Q: What does PBE+D3(BJ) give for WNbS$_{2}$Se$_{2}$ (Pmm2)?
A: The a-axis lattice constant is 3.283 Å, the b-axis length is 12.29 Å and the c-axis lattice parameter is 5.695 Å.